First-principles data

Formula, Symmetry, System, Functional, Remark, Isotropic ⁶⁹Ga hyperfine coupling a [MHz], Axial ⁶⁹Ga hyperfine coupling b (A∥ = a + 2b) [MHz]
β-Ga2O3, "C2/m, No. 12", "Li–Cl complex (Li_{Ga}–Cl_{O}), charge +1, spin 1, on the Ga site with 4 O at a mean 1.84 Å and the O site with 3 Ga at a mean 1.91 Å, about Cs symmetry, nucleus: Ga with 4 O at 1.81 to 1.86 Å, 3.26 Å from the atom with the most spin", r2SCAN on HSE06 geometries, the isotropic part lacks core polarization; in a test radical the isotropic part was over 25% off the all-electron value, -28.5, 0.59
wurtzite GaN, "P63mc, No. 186", "Zn–Mn complex (Zn_{Ga}–Mn_{Ga}), charge +1, spin 1, about Cs symmetry, nucleus: Ga with 4 N at 1.90 to 2.04 Å, 3.22 Å from the atom with the most spin, mean of 2 alike", DD-PBE0 on HSE06 geometries, the isotropic part lacks core polarization, 23.0, 1.85
zinc blende GaP, "F-43m, No. 216", "Ga-on-P antisite, charge 0, spin 1, about C3v symmetry, nucleus: Ga with 3 P at 2.33 to 2.36 Å and 1 Ga at 2.50 Å, 2.5 Å from the atom with the most spin, mean of 3 alike", DD-PBE0 on HSE06 geometries, the ground state is unsure; the isotropic part lacks core polarization, 168, 30.4
ZB GaAs, -, "vacancy–Si complex (V_{As}–Si_{As}), charge +1, spin 1/2, about Cs symmetry, nucleus: Ga with 4 As at 2.45 to 2.48 Å, 4.03 Å from the atom with the most spin", r2SCAN on HSE06 geometries, this charge is never the stable one; the isotropic part lacks core polarization; in a test radical the isotropic part was over 25% off the all-electron value, 60.9, 4.69
MgO, Fm-3m, "Ga on Mg's site next to Ga on Mg's site, charge -1, spin 1/2, about C2h symmetry, nucleus: Ga with 5 O at 2.13 to 2.44 Å, part of the defect and with the most spin, mean of 2 alike", PBEsol on HSE06 geometries, this charge is never the stable one; the isotropic part lacks core polarization, 4697, 6.78